{"formula": "amorphous InGaZnO4", "case": "H on metal at an O vacancy holding one H (charge -1; with two electrons trapped on metals)", "xc": "HSE06 on r2SCAN geometries", "remark": "such values missed their lab check, which had only other elements; a learned potential made the glass; some sites may ionize in a larger cell; some sites aren't minima in HSE06; some sites include a lasting rearrangement of the glass; most sites are probably less stable than at charge +1", "site-averaged ²H NMR quadrupolar coupling magnitude C_Q (47 sites) [MHz]": 0.067, "smallest absolute ²H quadrupole coupling constant C_Q among 47 sites [MHz]": 0.029, "²H C_Q magnitude (max. of 47 sites) [MHz]": 0.105, "spread (1 s.d.) in the absolute value of the nuclear quadrupole coupling constant C_Q of ²H among 47 sites [MHz]": 0.015, "size of the quadrupole coupling C_Q of ²H (mean over the 5 sites where it's bonded to 1 Ga) [MHz]": 0.077, "size of the quadrupole coupling C_Q of ²H (mean over the 10 sites where it's bonded to 1 Ga and 1 Zn) [MHz]": 0.073}